diffusion of the pair of substitutional Ni and a vacancy on Si sites along the (114)[1-10] symmetric tilt grain boundary in C11b MoSi2 / PBEsol (remark: not checked against measurements) / diffusion barrier along [1-10]: 1.74 eV / diffusion barrier along [22-1]: 4.48 eV / lowest-direction migration energy relative to bulk: 1.30 eV
tantalum nitride (TaN) (P-6m2), Cd_i migration / RPBE on r²SCAN geometries (remark: not checked against measurements; a lower, disordered structure isn't counted) / barrier to migration parallel to the (001) plane: 2.29 eV / upper bound on the 3D migration barrier: 3.70 eV / highest saddle-point energy along the Cd diffusion path relative to bulk Cd: 17.06 eV
TaB2 (P6/mmm), Mg migration by the interstitial mechanism / r2SCAN (remark: not checked against measurements; the ideal crystal is unstable in this method) / barrier to migration parallel to the (001) plane: 3.26 eV / upper bound on the 3D migration barrier: 3.55 eV / highest saddle-point energy along the Mg diffusion path relative to bulk Mg: 12.96 eV / energy of the true interstitial relative to the lowest-energy configuration, in which it occupies a host site: 2.70 eV / activation energy for migration as a true interstitial, with no stop on a host atom's site: 0.56 eV
RuTi (Pm-3m), Si migration by the vacancy mechanism, on Ti's site, paired with a vacancy of Ti / optB86b-vdW on r²SCAN geometries (remark: not checked against measurements; an upper bound; activation energies built on it missed their lab check) / 3D migration barrier: 2.64 eV / energy of the highest solute–vacancy exchange transition state above the lowest-energy solute–vacancy pair: 1.76 eV